Relaxed structures from a DFT study of Ru at the coincidence interface of Ir(111) with Si-terminated 3C-SiC(111)

They can include metastable forms and reference structures, such as a clean host or a free molecule. Learned potentials proposed many of the starting structures, and made any amorphous part.

A periodic cell (C36Ir71RuSi36), relaxed in r2SCAN with the first 30 atoms held:
144
Lattice="8.1561 4.7089 0 -8.1561 4.7089 0 0 0 23.4848" pbc="T T T"
Si -2.705 1.571 20.454
Si -0.006 3.128 20.454
Si -2.704 4.687 20.454
Si 2.733 4.686 20.454
Si -5.423 6.28 20.454
Si 0.014 6.28 20.454
Si -2.725 7.837 20.454
Si 2.712 7.837 20.454
Si 0.015 9.395 20.454
C -1.805 3.129 20.968
C 3.632 3.129 20.968
C 0.914 7.838 20.968
C 0.914 1.559 21.086
C -4.524 4.698 21.055
C 0.914 4.698 21.055
C 6.351 4.698 21.055
C -1.805 6.268 21.086
C 3.632 6.268 21.086
Ir -0.452 0.756 23.014
Ir -4.537 3.143 23.014
Ir 0.901 3.143 23.014
Ir -5.864 5.487 23.014
Ir -3.17 5.465 23.014
Ir -0.427 5.487 23.014
Ir 2.267 5.465 23.014
Ir 5.011 5.487 23.014
Ir -1.818 7.852 23.014
Ir -1.805 3.129 23.057
Ir 3.632 3.129 23.057
Ir 0.914 7.838 23.057
Ir -3.17 2.335 1.746
Ir -0.435 2.342 1.747
Ir 2.266 2.336 1.745
Ir -7.249 4.71 1.747
Ir -4.525 4.697 1.679
Ir -1.812 4.71 1.748
Ir 0.911 4.697 1.679
Ir 3.626 4.71 1.747
Ir 6.349 4.697 1.679
Ir -0.452 7.044 1.747
Ir -3.153 7.05 1.748
Ir 2.284 7.051 1.747
Ir -1.802 1.552 3.935
Ir -5.88 3.918 3.94
Ir -3.167 3.914 3.942
Ir -0.444 3.918 3.941
Ir 2.269 3.914 3.941
Ir 4.994 3.916 3.94
Ir -4.523 6.265 3.937
Ir 0.918 6.266 3.936
Ir -0.449 8.622 3.94
Ir 0.914 1.559 3.971
Ir -1.805 6.267 3.972
Ir 3.633 6.268 3.97
Ir -0.453 0.784 6.164
Ir -4.511 3.131 6.165
Ir -1.803 3.136 6.205
Ir 0.924 3.131 6.165
Ir 3.635 3.128 6.202
Ir -5.884 5.475 6.164
Ir -3.162 5.486 6.176
Ir -0.453 5.471 6.174
Ir 2.266 5.492 6.163
Ir 4.992 5.476 6.164
Ir -1.793 7.84 6.164
Ir 0.915 7.838 6.201
Ir -0.444 2.35 8.389
Ir 2.267 2.344 8.387
Ir -3.166 2.355 8.389
Ir -7.237 4.709 8.386
Ir -4.512 4.7 8.376
Ru -1.804 4.71 8.393
Ir 0.905 4.7 8.375
Ir 3.637 4.708 8.386
Ir 6.353 4.701 8.375
Ir -3.151 7.037 8.387
Ir -0.457 7.044 8.385
Ir 2.28 7.047 8.387
Ir -1.856 1.56 10.604
Ir 0.915 1.56 10.589
Ir -5.857 3.869 10.601
Ir -0.418 3.874 10.593
Ir 5.021 3.869 10.602
Ir -3.137 3.961 10.596
Ir 2.299 3.959 10.602
Ir -4.573 6.268 10.604
Ir -1.804 6.263 10.579
Ir 0.86 6.267 10.603
Ir 3.632 6.267 10.586
Ir -0.421 8.67 10.602
Si -2.634 1.558 12.886
Si -5.466 3.197 12.886
Si -0.029 3.196 12.885
Si 5.409 3.198 12.886
Si -2.748 4.637 12.885
Si 2.686 4.634 12.886
Si -5.352 6.267 12.886
Si 0.085 6.268 12.886
Si -0.033 9.342 12.886
C 0.914 1.559 13.411
C -1.804 6.271 13.412
C 3.633 6.269 13.412
C -1.805 3.13 13.589
C 3.633 3.13 13.59
C -4.522 4.699 13.595
C 0.913 4.699 13.595
C 6.352 4.7 13.598
C 0.915 7.839 13.59
Si 0.914 1.56 15.392
Si -1.805 3.13 15.446
Si 3.633 3.129 15.447
Si -1.804 6.269 15.391
Si 3.633 6.268 15.392
Si 0.914 7.838 15.447
Si -4.523 4.699 15.452
Si 0.913 4.699 15.452
Si 6.351 4.699 15.453
C -0.89 1.563 16.047
C -3.619 3.12 16.047
C 1.818 3.12 16.047
C -6.342 4.705 16.047
C -0.905 4.705 16.047
C 4.532 4.705 16.048
C -3.608 6.271 16.047
C 1.829 6.271 16.047
C -0.9 7.83 16.048
Si -0.892 1.561 17.938
Si -3.619 3.123 17.938
Si 1.818 3.123 17.938
Si -6.34 4.704 17.938
Si -0.903 4.704 17.938
Si 4.534 4.704 17.938
Si -3.611 6.27 17.938
Si 1.826 6.27 17.938
Si -0.9 7.832 17.938
C -5.42 3.13 18.553
C 0.017 3.131 18.553
C -2.717 4.706 18.553
C 2.72 4.706 18.553
C -5.433 6.26 18.553
C 0.004 6.26 18.553
C 5.441 6.26 18.553
C -2.702 7.839 18.553
C 0.002 9.415 18.553

A periodic cell (C36Ir71RuSi36), relaxed in r2SCAN with the first 30 atoms held:
144
Lattice="8.1561 4.7089 0 -8.1561 4.7089 0 0 0 23.4848" pbc="T T T"
Si -2.705 1.571 20.454
Si -0.006 3.128 20.454
Si -2.704 4.687 20.454
Si 2.733 4.686 20.454
Si -5.423 6.28 20.454
Si 0.014 6.28 20.454
Si -2.725 7.837 20.454
Si 2.712 7.837 20.454
Si 0.015 9.395 20.454
C -1.805 3.129 20.968
C 3.632 3.129 20.968
C 0.914 7.838 20.968
C 0.914 1.559 21.086
C -4.524 4.698 21.055
C 0.914 4.698 21.055
C 6.351 4.698 21.055
C -1.805 6.268 21.086
C 3.632 6.268 21.086
Ir -0.452 0.756 23.014
Ir -4.537 3.143 23.014
Ir 0.901 3.143 23.014
Ir -5.864 5.487 23.014
Ir -3.17 5.465 23.014
Ir -0.427 5.487 23.014
Ir 2.267 5.465 23.014
Ir 5.011 5.487 23.014
Ir -1.818 7.852 23.014
Ir -1.805 3.129 23.057
Ir 3.632 3.129 23.057
Ir 0.914 7.838 23.057
Ir -3.17 2.335 1.747
Ir -0.435 2.342 1.747
Ir 2.267 2.336 1.747
Ir -7.249 4.709 1.747
Ir -4.525 4.697 1.679
Ir -1.811 4.71 1.747
Ir 0.912 4.697 1.68
Ir 3.625 4.71 1.747
Ir 6.349 4.697 1.679
Ir -0.451 7.044 1.746
Ir -3.154 7.051 1.747
Ir 2.283 7.05 1.748
Ir -1.802 1.557 3.941
Ir -5.881 3.917 3.94
Ir -3.167 3.915 3.941
Ir -0.443 3.919 3.941
Ir 2.269 3.915 3.943
Ir 4.993 3.918 3.94
Ir -4.522 6.266 3.941
Ir 0.916 6.264 3.943
Ir -0.449 8.622 3.941
Ir 0.914 1.558 3.966
Ir -1.807 6.27 3.966
Ir 3.634 6.27 3.966
Ir -0.451 0.784 6.163
Ir -4.512 3.13 6.163
Ir -1.802 3.131 6.202
Ir 0.926 3.139 6.174
Ir 3.633 3.13 6.202
Ir -5.885 5.476 6.164
Ir -3.169 5.492 6.164
Ir -0.441 5.472 6.174
Ir 2.261 5.488 6.175
Ir 4.99 5.476 6.163
Ir -1.792 7.839 6.163
Ir 0.916 7.838 6.202
Ir -3.171 2.344 8.387
Ir -0.432 2.349 8.387
Ir 2.261 2.356 8.389
Ir -7.236 4.709 8.386
Ir -4.521 4.701 8.374
Ir -1.786 4.708 8.388
Ru 0.916 4.701 8.382
Ir 3.627 4.707 8.386
Ir 6.354 4.701 8.373
Ir -3.155 7.047 8.386
Ir -0.445 7.044 8.387
Ir 2.274 7.037 8.388
Ir -1.856 1.558 10.602
Ir 0.915 1.563 10.586
Ir -5.855 3.871 10.601
Ir -0.418 3.873 10.597
Ir 5.021 3.87 10.601
Ir -3.139 3.96 10.602
Ir 2.298 3.959 10.598
Ir -4.573 6.268 10.602
Ir -1.8 6.268 10.586
Ir 0.866 6.268 10.599
Ir 3.631 6.268 10.586
Ir -0.42 8.671 10.602
Si -2.633 1.558 12.885
Si -5.466 3.197 12.885
Si -0.026 3.195 12.885
Si 5.407 3.197 12.885
Si -2.752 4.633 12.885
Si 2.686 4.637 12.886
Si -5.353 6.266 12.884
Si 0.082 6.264 12.885
Si -0.033 9.341 12.886
C 0.915 1.558 13.412
C -1.806 6.268 13.412
C 3.633 6.27 13.412
C -1.803 3.13 13.588
C 3.631 3.13 13.588
C -4.524 4.699 13.596
C 0.914 4.699 13.596
C 6.351 4.699 13.596
C 0.913 7.836 13.588
Si 0.914 1.559 15.392
Si -1.804 3.129 15.446
Si 3.632 3.13 15.446
Si -1.805 6.268 15.392
Si 3.633 6.269 15.392
Si 0.914 7.837 15.446
Si -4.524 4.699 15.452
Si 0.914 4.699 15.452
Si 6.351 4.699 15.452
C -0.89 1.562 16.047
C -3.619 3.12 16.047
C 1.818 3.12 16.047
C -6.343 4.704 16.047
C -0.905 4.705 16.047
C 4.532 4.705 16.047
C -3.609 6.271 16.047
C 1.829 6.271 16.047
C -0.901 7.829 16.047
Si -0.892 1.561 17.938
Si -3.619 3.123 17.938
Si 1.818 3.122 17.938
Si -6.341 4.703 17.937
Si -0.903 4.703 17.938
Si 4.534 4.703 17.938
Si -3.611 6.27 17.937
Si 1.826 6.27 17.938
Si -0.901 7.831 17.938
C -5.421 3.13 18.552
C 0.017 3.13 18.553
C -2.717 4.706 18.552
C 2.72 4.706 18.553
C -5.433 6.259 18.552
C 0.004 6.259 18.553
C 5.441 6.259 18.553
C -2.702 7.839 18.552
C 0.001 9.415 18.553

A periodic cell (C36Ir71RuSi36), relaxed in r2SCAN with the first 30 atoms held:
144
Lattice="8.1561 4.7089 0 -8.1561 4.7089 0 0 0 23.4848" pbc="T T T"
Si -2.705 1.571 20.454
Si -0.006 3.128 20.454
Si -2.704 4.687 20.454
Si 2.733 4.686 20.454
Si -5.423 6.28 20.454
Si 0.014 6.28 20.454
Si -2.725 7.837 20.454
Si 2.712 7.837 20.454
Si 0.015 9.395 20.454
C -1.805 3.129 20.968
C 3.632 3.129 20.968
C 0.914 7.838 20.968
C 0.914 1.559 21.086
C -4.524 4.698 21.055
C 0.914 4.698 21.055
C 6.351 4.698 21.055
C -1.805 6.268 21.086
C 3.632 6.268 21.086
Ir -0.452 0.756 23.014
Ir -4.537 3.143 23.014
Ir 0.901 3.143 23.014
Ir -5.864 5.487 23.014
Ir -3.17 5.465 23.014
Ir -0.427 5.487 23.014
Ir 2.267 5.465 23.014
Ir 5.011 5.487 23.014
Ir -1.818 7.852 23.014
Ir -1.805 3.129 23.057
Ir 3.632 3.129 23.057
Ir 0.914 7.838 23.057
Ir -3.172 2.337 1.746
Ir -0.437 2.345 1.748
Ir 2.265 2.338 1.747
Ir -7.25 4.713 1.746
Ir -4.527 4.699 1.679
Ir -1.813 4.712 1.747
Ir 0.91 4.699 1.679
Ir 3.624 4.712 1.747
Ir 6.348 4.699 1.678
Ir -0.453 7.047 1.747
Ir -3.156 7.053 1.748
Ir 2.282 7.053 1.747
Ir -1.805 1.562 3.941
Ir -5.884 3.923 3.938
Ir -3.171 3.92 3.94
Ir -0.446 3.923 3.94
Ir 2.266 3.92 3.941
Ir 4.99 3.923 3.939
Ir -4.525 6.271 3.94
Ir 0.913 6.27 3.942
Ir -0.452 8.627 3.937
Ir 0.91 1.565 3.971
Ir -1.809 6.273 3.97
Ir 3.631 6.275 3.968
Ir -0.457 0.788 6.161
Ir -4.516 3.139 6.162
Ir -1.806 3.136 6.202
Ir 0.919 3.139 6.166
Ir 3.628 3.138 6.202
Ir -5.891 5.484 6.163
Ir -3.177 5.5 6.161
Ir -0.452 5.482 6.165
Ir 2.264 5.5 6.16
Ir 4.986 5.483 6.164
Ir -1.798 7.848 6.163
Ir 0.911 7.846 6.202
Ir -3.178 2.353 8.39
Ir -0.443 2.361 8.412
Ir 2.263 2.352 8.39
Ir -7.244 4.72 8.391
Ir -4.528 4.711 8.375
Ir -1.803 4.715 8.397
Ir 0.904 4.706 8.387
Ir 3.63 4.718 8.389
Ir 6.349 4.712 8.376
Ir -3.163 7.057 8.389
Ir -0.459 7.066 8.389
Ir 2.274 7.056 8.39
Ir -1.859 1.573 10.601
Ir 0.898 1.589 10.598
Ir -5.86 3.881 10.606
Ru -0.426 3.89 10.557
Ir 5.012 3.883 10.607
Ir -3.14 3.971 10.6
Ir 2.287 3.968 10.602
Ir -4.58 6.274 10.606
Ir -1.809 6.279 10.588
Ir 0.853 6.276 10.598
Ir 3.627 6.279 10.591
Ir -0.424 8.68 10.605
Si -2.629 1.547 12.885
Si -5.46 3.187 12.886
Si -0.009 3.164 12.876
Si 5.414 3.189 12.886
Si -2.74 4.624 12.884
Si 2.693 4.624 12.886
Si -5.345 6.253 12.891
Si 0.087 6.253 12.882
Si -0.024 9.329 12.89
C 0.927 1.538 13.424
C -1.8 6.26 13.414
C 3.638 6.259 13.412
C -1.792 3.118 13.582
C 3.638 3.12 13.591
C -4.513 4.687 13.598
C 0.917 4.683 13.589
C 6.357 4.69 13.598
C 0.92 7.824 13.59
Si 0.92 1.55 15.396
Si -1.797 3.122 15.443
Si 3.637 3.122 15.448
Si 0.916 4.689 15.448
Si -1.801 6.263 15.392
Si 3.637 6.261 15.391
Si 0.918 7.829 15.447
Si -4.518 4.691 15.453
Si 6.356 4.692 15.453
C -0.885 1.555 16.048
C -3.613 3.113 16.046
C 1.822 3.113 16.048
C -6.337 4.696 16.049
C -0.901 4.699 16.046
C 4.536 4.699 16.048
C -3.605 6.264 16.048
C 1.832 6.262 16.046
C -0.897 7.823 16.048
Si -0.89 1.557 17.938
Si -3.616 3.118 17.937
Si 1.821 3.119 17.938
Si -6.338 4.698 17.939
Si -0.901 4.699 17.937
Si 4.536 4.699 17.938
Si -3.609 6.266 17.938
Si 1.829 6.264 17.937
Si -0.898 7.827 17.938
C 0.019 3.127 18.553
C -2.715 4.702 18.552
C 2.722 4.702 18.553
C -5.431 6.255 18.553
C 0.006 6.256 18.553
C 5.444 6.255 18.553
C -2.7 7.836 18.553
C 2.738 7.834 18.552
C 0.004 9.411 18.553

A periodic cell (C36Ir71RuSi36), relaxed in r2SCAN with the first 30 atoms held:
144
Lattice="8.1561 4.7089 0 -8.1561 4.7089 0 0 0 23.4848" pbc="T T T"
Si -2.705 1.571 20.454
Si -0.006 3.128 20.454
Si -2.704 4.687 20.454
Si 2.733 4.686 20.454
Si -5.423 6.28 20.454
Si 0.014 6.28 20.454
Si -2.725 7.837 20.454
Si 2.712 7.837 20.454
Si 0.015 9.395 20.454
C -1.805 3.129 20.968
C 3.632 3.129 20.968
C 0.914 7.838 20.968
C 0.914 1.559 21.086
C -4.524 4.698 21.055
C 0.914 4.698 21.055
C 6.351 4.698 21.055
C -1.805 6.268 21.086
C 3.632 6.268 21.086
Ir -0.452 0.756 23.014
Ir -4.537 3.143 23.014
Ir 0.901 3.143 23.014
Ir -5.864 5.487 23.014
Ir -3.17 5.465 23.014
Ir -0.427 5.487 23.014
Ir 2.267 5.465 23.014
Ir 5.011 5.487 23.014
Ir -1.818 7.852 23.014
Ir -1.805 3.129 23.057
Ir 3.632 3.129 23.057
Ir 0.914 7.838 23.057
Ir -3.17 2.335 1.746
Ir -0.434 2.341 1.748
Ir 2.267 2.335 1.747
Ir -7.249 4.71 1.748
Ir -4.524 4.696 1.681
Ir -1.811 4.71 1.747
Ir 0.912 4.699 1.681
Ir 3.626 4.71 1.747
Ir 6.348 4.696 1.681
Ir -0.451 7.044 1.747
Ir -3.154 7.05 1.748
Ir 2.284 7.051 1.748
Ir -1.801 1.557 3.942
Ir -5.882 3.919 3.94
Ir -3.169 3.915 3.94
Ir -0.443 3.917 3.94
Ir 2.269 3.913 3.942
Ir 4.996 3.919 3.939
Ir -4.522 6.266 3.941
Ir 0.916 6.264 3.94
Ir -0.448 8.624 3.941
Ir 0.914 1.56 3.975
Ir -1.805 6.269 3.971
Ir 3.632 6.269 3.971
Ir -0.45 0.783 6.171
Ir -4.513 3.132 6.165
Ir -1.806 3.132 6.196
Ir 0.925 3.13 6.171
Ir 3.637 3.132 6.197
Ir -5.886 5.476 6.171
Ir -3.172 5.492 6.165
Ir -0.447 5.474 6.165
Ir 2.267 5.491 6.165
Ir 4.991 5.476 6.165
Ir -1.792 7.841 6.165
Ir 0.916 7.836 6.196
Ir -3.167 2.344 8.39
Ir -0.429 2.334 8.413
Ir 2.258 2.339 8.413
Ir -7.236 4.718 8.412
Ir -4.521 4.699 8.378
Ir -1.798 4.707 8.389
Ir 0.917 4.701 8.378
Ir 3.637 4.706 8.389
Ir 6.353 4.701 8.379
Ir -3.158 7.048 8.39
Ir 2.28 7.05 8.39
Ir -0.451 7.055 8.39
Ir -1.853 1.558 10.604
Ru 0.915 1.56 10.605
Ir -5.854 3.873 10.602
Ir -0.414 3.869 10.597
Ir 5.02 3.871 10.604
Ir -3.138 3.96 10.605
Ir 2.297 3.96 10.603
Ir -4.576 6.266 10.598
Ir -1.803 6.27 10.591
Ir 0.864 6.268 10.605
Ir 3.634 6.27 10.593
Ir -0.419 8.672 10.598
Si -2.634 1.557 12.886
Si -5.465 3.196 12.886
Si -0.031 3.202 12.877
Si 5.409 3.196 12.886
Si -2.75 4.634 12.887
Si 2.687 4.634 12.887
Si -5.347 6.266 12.877
Si 0.084 6.266 12.886
Si -0.035 9.338 12.878
C 0.914 1.559 13.378
C -1.804 6.268 13.413
C 3.633 6.268 13.414
C -1.804 3.13 13.589
C 3.633 3.128 13.589
C -4.523 4.699 13.596
C 0.913 4.699 13.597
C 6.352 4.698 13.596
C 0.914 7.838 13.589
Si 0.914 1.559 15.379
Si -1.804 3.13 15.446
Si 3.634 3.128 15.445
Si -1.804 6.268 15.392
Si 3.633 6.268 15.392
Si 0.914 7.838 15.445
Si -4.523 4.699 15.451
Si 0.913 4.699 15.451
Si 6.352 4.698 15.451
C -0.888 1.562 16.042
C -3.619 3.12 16.047
C 1.817 3.118 16.042
C -6.343 4.706 16.042
C -0.905 4.705 16.048
C 4.533 4.705 16.047
C -3.608 6.271 16.047
C 1.829 6.271 16.047
C -0.9 7.829 16.047
Si -0.891 1.561 17.935
Si -3.619 3.123 17.937
Si 1.818 3.121 17.935
Si -6.341 4.704 17.935
Si -0.903 4.703 17.938
Si 4.534 4.703 17.937
Si -3.611 6.27 17.937
Si 1.826 6.27 17.937
Si -0.9 7.831 17.938
C -5.421 3.131 18.551
C 0.017 3.13 18.552
C -2.717 4.706 18.553
C 2.72 4.705 18.551
C -5.433 6.259 18.552
C 0.004 6.259 18.553
C 5.442 6.259 18.551
C -2.702 7.839 18.553
C 0.002 9.415 18.552

A slab (C36Ir72RuSi36, net moment 5.3 μB), relaxed in r2SCAN with the first 30 atoms held:
145
Lattice="8.1561 4.7089 0 -8.1561 4.7089 0 0 0 34.1" pbc="T T F"
Si -2.704 1.57 14.015
Si -0.006 3.127 14.015
Si -2.704 4.686 14.015
Si 2.734 4.686 14.015
Si -5.423 6.279 14.015
Si 0.014 6.279 14.015
Si -2.725 7.836 14.015
Si 2.713 7.836 14.015
Si 0.015 9.395 14.015
C -1.805 3.128 14.529
C 3.633 3.128 14.529
C 0.914 7.837 14.529
C 0.914 1.558 14.646
C -4.523 4.697 14.616
C 0.914 4.697 14.616
C 6.351 4.697 14.616
C -1.805 6.267 14.646
C 3.633 6.267 14.646
Ir -0.451 0.755 16.574
Ir -4.536 3.142 16.574
Ir -1.805 3.128 16.617
Ir 0.901 3.142 16.574
Ir 3.633 3.128 16.617
Ir -5.864 5.487 16.574
Ir -3.17 5.464 16.574
Ir -0.426 5.486 16.574
Ir 2.267 5.464 16.574
Ir 5.011 5.486 16.574
Ir 0.914 7.837 16.617
Ir -1.818 7.851 16.574
Ru -4.523 4.697 5.004
Si 0.012 3.134 6.477
Si -5.4 3.178 6.535
Si -2.77 4.698 6.535
Si 2.719 4.698 6.477
Si -5.401 6.216 6.535
Si 0.011 6.26 6.477
Si 5.442 6.272 6.465
Si -2.713 7.831 6.465
Si 0.013 9.407 6.465
C 0.924 1.558 7.06
C -1.809 3.137 7.056
C 3.627 3.119 7.056
C 0.914 4.697 7.083
C 6.351 4.697 7.06
C -1.81 6.258 7.06
C 3.627 6.276 7.06
C 0.924 7.836 7.056
C -4.523 4.697 7.26
Si 0.918 1.557 8.984
Si -1.807 3.131 8.98
Si 3.631 3.124 8.98
Si 0.914 4.697 8.987
Si 6.351 4.697 8.97
Si -1.807 6.264 8.984
Si 3.632 6.271 8.984
Si 0.917 7.838 8.98
Si -4.523 4.697 9.079
C -0.9 1.561 9.579
C -3.609 3.119 9.618
C 1.823 3.127 9.591
C -6.348 4.695 9.618
C -0.901 4.695 9.59
C 4.537 4.695 9.579
C -3.614 6.279 9.618
C 1.819 6.27 9.59
C -0.896 7.837 9.579
Si -0.9 1.56 11.492
Si -3.611 3.121 11.512
Si 1.822 3.127 11.497
Si -6.345 4.696 11.512
Si -0.9 4.696 11.496
Si 4.538 4.696 11.492
Si -3.614 6.276 11.511
Si 1.82 6.269 11.496
Si -0.897 7.837 11.492
C 0.017 3.126 12.099
C -2.714 4.707 12.106
C 2.723 4.707 12.099
C 8.154 4.707 12.104
C -5.436 6.26 12.106
C 0.001 6.26 12.099
C 5.442 6.254 12.104
C -2.698 7.84 12.104
C 2.736 7.835 12.106
Ir -4.527 4.696 18.726
Ir 0.911 4.696 18.726
Ir 6.348 4.696 18.726
Ir -3.174 2.333 18.791
Ir -0.434 2.338 18.792
Ir 2.263 2.333 18.791
Ir -7.249 4.71 18.792
Ir -1.811 4.71 18.791
Ir 3.626 4.71 18.792
Ir -3.153 7.047 18.792
Ir -0.456 7.042 18.791
Ir 2.284 7.047 18.792
Ir -1.805 1.557 20.984
Ir 0.914 1.558 21.019
Ir -5.88 3.914 20.983
Ir -3.165 3.914 20.985
Ir -0.443 3.914 20.983
Ir 2.272 3.914 20.985
Ir 4.994 3.914 20.984
Ir -4.524 6.266 20.984
Ir -1.805 6.267 21.019
Ir 0.914 6.266 20.984
Ir 3.632 6.267 21.019
Ir -0.446 8.623 20.985
Ir -0.447 0.774 23.223
Ir -4.521 3.128 23.223
Ir -1.805 3.128 23.226
Ir 0.916 3.128 23.223
Ir 3.633 3.128 23.226
Ir -5.883 5.481 23.223
Ir -3.166 5.483 23.223
Ir -0.446 5.481 23.223
Ir 2.271 5.483 23.223
Ir 4.992 5.481 23.223
Ir -1.803 7.837 23.223
Ir 0.914 7.837 23.226
Ir -3.163 2.343 25.433
Ir -0.445 2.343 25.433
Ir 2.274 2.343 25.433
Ir -7.242 4.697 25.433
Ir -4.523 4.697 25.428
Ir -1.805 4.697 25.433
Ir 0.914 4.697 25.428
Ir 3.633 4.697 25.433
Ir 6.352 4.697 25.427
Ir -3.164 7.052 25.433
Ir -0.445 7.052 25.433
Ir 2.274 7.052 25.433
Ir -1.805 1.558 27.603
Ir 0.915 1.559 27.603
Ir -5.881 3.913 27.602
Ir -3.164 3.914 27.602
Ir -0.443 3.913 27.602
Ir 2.274 3.914 27.602
Ir 4.994 3.913 27.602
Ir -4.524 6.267 27.603
Ir -1.804 6.268 27.603
Ir 0.914 6.267 27.603
Ir 3.633 6.268 27.603
Ir -0.445 8.623 27.602

A slab (C36Ir71RuSi36, net moment 8.7 μB), relaxed in r2SCAN with the first 30 atoms held:
144
Lattice="8.1561 4.7089 0 -8.1561 4.7089 0 0 0 34.1" pbc="T T F"
Si -2.704 1.57 14.015
Si -0.006 3.127 14.015
Si -2.704 4.686 14.015
Si 2.734 4.686 14.015
Si -5.423 6.279 14.015
Si 0.014 6.279 14.015
Si -2.725 7.836 14.015
Si 2.713 7.836 14.015
Si 0.015 9.395 14.015
C -1.805 3.128 14.529
C 3.633 3.128 14.529
C 0.914 7.837 14.529
C 0.914 1.558 14.646
C -4.523 4.697 14.616
C 0.914 4.697 14.616
C 6.351 4.697 14.616
C -1.805 6.267 14.646
C 3.633 6.267 14.646
Ir -0.451 0.755 16.574
Ir -4.536 3.142 16.574
Ir -1.805 3.128 16.617
Ir 0.901 3.142 16.574
Ir 3.633 3.128 16.617
Ir -5.864 5.487 16.574
Ir -3.17 5.464 16.574
Ir -0.426 5.486 16.574
Ir 2.267 5.464 16.574
Ir 5.011 5.486 16.574
Ir 0.914 7.837 16.617
Ir -1.818 7.851 16.574
Si 0.008 3.128 6.496
Si -2.711 4.698 6.496
Si 2.726 4.698 6.496
Si -5.43 6.267 6.496
Si 0.007 6.267 6.496
Si 5.445 6.267 6.496
Si -2.71 7.837 6.496
Si 2.727 7.837 6.496
Si 0.008 9.407 6.496
C 0.914 1.558 7.087
C -1.805 3.128 7.083
C 3.633 3.128 7.083
C -4.523 4.698 7.087
C 0.914 4.698 7.087
C 6.351 4.698 7.087
C -1.805 6.267 7.087
C 3.633 6.267 7.087
C 0.914 7.837 7.083
Si 0.914 1.558 8.994
Si -1.805 3.128 8.99
Si 3.633 3.128 8.99
Si -4.523 4.698 8.994
Si 0.914 4.698 8.994
Si 6.351 4.698 8.994
Si -1.805 6.267 8.994
Si 3.633 6.267 8.994
Si 0.914 7.837 8.99
C -0.9 1.561 9.598
C -3.614 3.128 9.598
C 1.823 3.128 9.598
C -6.337 4.695 9.598
C -0.899 4.695 9.598
C 4.538 4.695 9.598
C -3.619 6.27 9.598
C 1.819 6.269 9.598
C -0.896 7.837 9.598
Si -0.9 1.56 11.5
Si -3.615 3.128 11.5
Si 1.822 3.128 11.5
Si -6.337 4.696 11.5
Si -0.899 4.696 11.5
Si 4.538 4.696 11.5
Si -3.618 6.269 11.5
Si 1.819 6.269 11.5
Si -0.897 7.837 11.5
C 0.018 3.127 12.104
C -8.152 4.707 12.104
C -2.715 4.707 12.104
C 2.722 4.707 12.104
C -5.436 6.259 12.104
C 0.002 6.259 12.104
C 5.439 6.259 12.104
C -2.701 7.836 12.104
C 2.737 7.836 12.104
Ir -4.526 4.696 18.726
Ir 0.91 4.696 18.726
Ir 6.348 4.697 18.726
Ir -3.175 2.334 18.791
Ir -0.434 2.339 18.792
Ir 2.263 2.333 18.791
Ir -7.249 4.71 18.791
Ir -1.812 4.71 18.793
Ir 3.626 4.71 18.791
Ir -3.152 7.047 18.792
Ir -0.456 7.042 18.791
Ir 2.284 7.047 18.792
Ir -1.806 1.554 20.979
Ir 0.913 1.559 21.019
Ir -5.881 3.914 20.985
Ir -3.164 3.914 20.986
Ir -0.445 3.914 20.985
Ir 2.272 3.914 20.985
Ir 4.994 3.913 20.984
Ir -4.527 6.268 20.98
Ir -1.805 6.266 21.02
Ir 0.915 6.268 20.98
Ir 3.632 6.268 21.019
Ir -0.447 8.623 20.985
Ir -0.449 0.776 23.223
Ir -4.52 3.13 23.224
Ir -1.805 3.137 23.234
Ir 0.914 3.13 23.224
Ir 3.633 3.127 23.227
Ir -5.882 5.482 23.223
Ir -3.159 5.48 23.23
Ir -0.454 5.478 23.23
Ir 2.27 5.484 23.224
Ir 4.992 5.483 23.223
Ir -1.803 7.836 23.224
Ir 0.913 7.836 23.227
Ir 2.274 2.344 25.429
Ir -3.158 2.355 25.43
Ir -0.451 2.355 25.431
Ir -7.243 4.699 25.427
Ir -4.511 4.699 25.425
Ru -1.805 4.698 25.445
Ir 0.902 4.698 25.425
Ir 3.633 4.697 25.427
Ir 6.351 4.699 25.425
Ir -3.158 7.043 25.431
Ir -0.452 7.043 25.431
Ir 2.273 7.053 25.431
Ir -1.806 1.559 27.599
Ir 0.917 1.559 27.598
Ir -5.884 3.912 27.596
Ir -3.154 3.921 27.593
Ir -0.454 3.921 27.592
Ir 2.276 3.913 27.596
Ir 4.994 3.917 27.596
Ir -4.524 6.268 27.599
Ir -1.804 6.258 27.595
Ir 0.913 6.268 27.599
Ir 3.63 6.268 27.597
Ir -0.446 8.627 27.596
